Calculated properties

Calculations on Cr4AlSnC2 (space group P-6m2) (+2.4% biaxial strain in the (0001) plane, other dimensions held) with PBEsol yield a calculated bandgap of 0.00 eV.
Calculations on GaLuO3 (space group P6_3/mmc) with PBE0@PBE yield a calculated bandgap of 4.80 eV.
With revPBE+D3(BJ), we obtain for SeZn (space group P4/nmm) (biaxially strained by +1.5% in the (001) plane) a calculated bandgap of 1.07 eV. In experiments on unstrained SeZn (phase not stated), the band gap is 2.7 eV (300 K, direct; zincblende and wurtzite not distinguished).
Calculations on Hf3NbSe8 (space group Pm-3m) (at 4.5 GPa) with WC yield a calculated bandgap of 0.00 eV.
With HSEsol, we obtain for orthorhombic BaO3Ti a calculated bandgap of 3.68 eV. Experimentally, BaO3Ti (perovskite, P4mm) has a band gap of 3.3 eV (approximate).
With PBE+D3(BJ), we obtain for AsCd2PTe6 (space group Cm) (uniaxially strained by +1.5% along [010]) a calculated bandgap of 0.00 eV.
Calculations on spinel Sn3N4 (space group Fd-3m) with LDA yield a calculated bandgap of 0.49 eV. When it is measured, the band gap is 1.55 eV (γ, spinel).
Calculations on ordered Hf0.25Zr0.75O2 (space group P-4m2) (uniaxially strained by +0.8% along [110]) with HSE06@PBE yield a calculated bandgap of 6.11 eV.
Calculations on AsGa3P2 (space group Cm) (Imm2 ordering) with PBE0@PBE yield a calculated bandgap of 2.73 eV.
Calculations on chalcopyrite As2GeZn (uniaxially strained by +0.5% along [001]) with LDA (remark: doubtful: the gap is so narrow that the bands may be crossed or inverted) yield a calculated bandgap of 0.13 eV. In experiments on unstrained As2GeZn (chalcopyrite, I-42d), the band gap is 1.15 eV (at Γ).
Calculations on YTaO4 (space group P-4m2) with GW (G0W0@PBE) yield a calculated bandgap of 3.87 eV. In experiments on YTaO4 (phase not stated), the optical gap is 5.0 eV (luminescence excitation spectrum).
Calculations on BiBr (space group C2/m) (on the lattice of BiI) with HSE06@PBE yield a calculated bandgap of 1.02 eV.